Simulation summary

crystal  symmetry  system  functional  net magnetization [Bohr magnetons per atom]
BaFe2P2O8  P-1  +1.6% uniaxial strain along [010]  LDA+U  0.62